{"compound": "Ti2MnNi2CoAl2", "space_group": "P-4m2", "method": "DFT (LDA)", "remark": "doubtful: it includes the strain energy of another functional's geometry", "formation energy [eV/atom]": -0.6}
{"compound": "NaSnBr3", "space_group": "No. 1", "method": "rev-vdW-DF2", "formation energy [eV/atom]": -1.3}